At the r2SCAN+rVV10 level, a random alloy of Sn0.486Sr0.514Te (Fm-3m) shows a mixing energy of 40.1 meV/atom, an interaction parameter of 0.321 eV per shared site, a density of 5.50 g/cm³ and a volume above Vegard's law of 1.2 %.
According to DFT-r2SCAN, a random solid solution of Sc0.5Mn0.5S (Fm-3m) has a mixing energy of 24.0 meV/atom, an interaction parameter of 0.192 eV per shared site, a density of 3.90 g/cm³ and a volume above Vegard's law of 0.1 %.
According to r2SCAN+rVV10, a random solid solution of BaAgPSb (76.7% Sb) (P6_3/mmc) has a mixing energy of 13.6 meV/atom, an interaction parameter of 0.228 eV per shared site, a density of 6.40 g/cm³ and a volume above Vegard's law of 0.4 %.
According to r2SCAN+rVV10 with HSE06 band edges, V_{Se} in K2AgAs3Se6 (P2_1/c) (Wyckoff position 4e (0.09, 0.22, 0.06), at the chemical potential limit most favorable to the defect) (remark: further charges may be stable) has a formation energy with Fermi level at valence band top (charge +1) of 0.67 eV and a formation energy with Fermi level at valence band top (charge 0) of 1.36 eV.